Computed values

bixbyite indium oxide (Ia-3, cubic), Mo-on-In substitution (Mo_In), charge +2, spin 1/2, on the In site with 6 O at a mean 2.19 Å, about C2 symmetry, nucleus: In with 6 O at 2.17 to 2.22 Å, 5.12 Å from the atom with the most spin; DD-PBE0 on HSE06 geometries (remark: the isotropic part lacks core polarization); ¹¹⁵In isotropic hyperfine constant 7.64 MHz; anisotropic ¹¹⁵In hyperfine interaction constant b (A∥ = a + 2b) 0.24 MHz